Simulation summary

transition-state theory on rev-vdW-DF2//r²SCAN+rVV10 predicts that the reaction WF6 → WF5* + F* on bare ruthenium(0001) (at a gas pressure of 10 Pa, in a 1.01 nm² simulation cell) (remark: this method missed its lab check on sticking probabilities; a higher saddle may lie on the way; the product can fall back, so it assumes a further step that takes 1 s) has a log10 of the net rate per site in s⁻¹ at 150 °C, ignoring competing reactions of -2.6, a log10 of the net rate per site in s⁻¹ at 250 °C, ignoring competing reactions of -4.5, a log10 of the net rate per site in s⁻¹ at 350 °C, ignoring competing reactions of -5.8 and a log10 of the net rate per site in s⁻¹ at 450 °C, ignoring competing reactions of -6.7.
transition-state theory on r²SCAN+rVV10 gives the reaction O-H* + SiHCl3 → O-SiCl3* + H2 on methylated amorphous SiO2 (a model of SiOCH), with 2.8 Si-CH3 and 1.4 OH per nm² (1.45 nm² cell, gas at 10 Pa) (remark: this method missed its lab check on sticking probabilities; one patch of a glass that a learned potential made; the slab may have a lower form; with estimated vibrations) a log10 of the net rate per site in s⁻¹ at 150 °C, ignoring competing reactions of -13.1, a log10 of the net rate per site in s⁻¹ at 250 °C, ignoring competing reactions of -10.7, a log10 of the net rate per site in s⁻¹ at 350 °C, ignoring competing reactions of -9.1 and a log10 of the net rate per site in s⁻¹ at 450 °C, ignoring competing reactions of -7.9.
transition-state theory on optB88-vdW//r²SCAN+rVV10 gives the reaction [C5H7O2]* + Ru(tmm)(CO)3 → [C5H7O2]Ru(tmm)(CO)2* + CO (Ru(tmm)(CO)3 = tricarbonyl(trimethylenemethane)ruthenium) at a full inhibitor layer of acetylacetone (enol) (bound by Hacac + OH* → C5H7O2* + H2O; 2.8 per nm²) on w-CoO(0001) with a bridging OH density of 5.7 × 10¹⁴ cm⁻² (Co native oxide model) (at a gas pressure of 10 Pa, in a 1.40 nm² simulation cell) (remark: not checked against measurements; from a constrained structure, not a true saddle; other bonds change too; the final products' energy is unknown; this method nearly closes the oxide's gap; with estimated vibrations) a log10 of the net rate per site in s⁻¹ at 150 °C, ignoring competing reactions of -47.3, a log10 of the net rate per site in s⁻¹ at 250 °C, ignoring competing reactions of -38.4 and a log10 of the net rate per site in s⁻¹ at 350 °C, ignoring competing reactions of -32.3.
transition-state theory on r²SCAN+rVV10 predicts that the reaction Ru(tmm)(CO)3 → Ru(tmm)(CO)2* + CO* (Ru(tmm)(CO)3 = tricarbonyl(trimethylenemethane)ruthenium) at a full inhibitor layer of butylamine (bound by BuNH2 → C4H10N* + ½ H2; 6.1 per nm²), less one molecule per cell, on bare Cu(111) (1.48 nm² cell, gas at 10 Pa) (remark: not checked against measurements; an unconfirmed saddle; the product can fall back, so it assumes a further step that takes 1 s; with estimated vibrations) has a log10 of the net rate per site in s⁻¹ at 150 °C, ignoring competing reactions of -36.3, a log10 of the net rate per site in s⁻¹ at 250 °C, ignoring competing reactions of -31.9 and a log10 of the net rate per site in s⁻¹ at 350 °C, ignoring competing reactions of -28.9.
transition-state theory on r²SCAN+rVV10 predicts that the reaction MoO2Cl2 → MoO2Cl* + Cl* at a full inhibitor layer of acetylacetone (enol) (bound by Hacac + OH* → C5H7O2* + H2O; 3.3 per nm²) on a-HfO2 (6.7 OH/nm²) (at a gas pressure of 10 Pa, in a 1.19 nm² simulation cell) (remark: not checked against measurements; a surface atom is drawn up, over an unknown barrier; from a constrained structure, not a true saddle; one patch of a glass that a learned potential made; the product can fall back, so it assumes a further step that takes 1 s; the top may be a constrained point on the way into the layer; with estimated vibrations) has a log10 of the net rate per site in s⁻¹ at 250 °C, ignoring competing reactions of -9.6, a log10 of the net rate per site in s⁻¹ at 400 °C, ignoring competing reactions of -10.5 and a log10 of the net rate per site in s⁻¹ at 550 °C, ignoring competing reactions of -11.1.
transition-state theory on r²SCAN+rVV10 gives the reaction Mo(NtBu)2(NMe2)2 → Mo(NtBu)2(NMe2)* + NMe2* (Mo(NtBu)2(NMe2)2 = bis(tert-butylimido)bis(dimethylamido)molybdenum) at a full inhibitor layer of aniline (bound by aniline → C6H6N* + ½ H2; 2.0 per nm²) on bare tungsten(110) (at a gas pressure of 10 Pa, in a 1.48 nm² simulation cell) (remark: not checked against measurements; an unconfirmed saddle; the product can fall back, so it assumes a further step that takes 1 s; with estimated vibrations) a log10 of the net rate per site in s⁻¹ at 150 °C, ignoring competing reactions of -14.2, a log10 of the net rate per site in s⁻¹ at 250 °C, ignoring competing reactions of -15.3 and a log10 of the net rate per site in s⁻¹ at 350 °C, ignoring competing reactions of -16.0.
transition-state theory on rev-vdW-DF2//r²SCAN+rVV10 gives the reaction Mo(PhEt)2 → Mo(PhEt)* + PhEt* (Mo(PhEt)2 = bis(ethylbenzene)molybdenum) on bare molybdenum(110) (at a gas pressure of 10 Pa, in a 1.12 nm² simulation cell) (remark: this method missed its lab check on sticking probabilities; a higher saddle may lie on the way; a structure isn't fully relaxed; crowded by its periodic images; the adsorbed molecule has a nearly broken bond; the saddle may be that of another motion; with estimated vibrations) a log10 of the net rate per site in s⁻¹ at 150 °C, ignoring competing reactions of 4.2, a log10 of the net rate per site in s⁻¹ at 250 °C, ignoring competing reactions of 4.1, a log10 of the net rate per site in s⁻¹ at 350 °C, ignoring competing reactions of 4.1 and a log10 of the net rate per site in s⁻¹ at 450 °C, ignoring competing reactions of 4.0.
transition-state theory on ωB97M-V//r²SCAN+rVV10 gives the reaction O-H* + MoO2Cl2 → O-MoO2Cl* + HCl at a full inhibitor layer of pivalic acid (bound by tBuCOOH + OH* → C5H9O2* + H2O; 3.6 per nm²), less one molecule per cell, on a-Al2O3 (7.2 OH/nm²) (at a gas pressure of 10 Pa, in a 1.11 nm² simulation cell) (remark: not checked against measurements; from a constrained structure, not a true saddle; one patch of a glass that a learned potential made; the slab has a lower form; the true top may be higher; with estimated vibrations) a log10 of the net rate per site in s⁻¹ at 250 °C, ignoring competing reactions of -1.6, a log10 of the net rate per site in s⁻¹ at 400 °C, ignoring competing reactions of -1.3 and a log10 of the net rate per site in s⁻¹ at 550 °C, ignoring competing reactions of -1.1.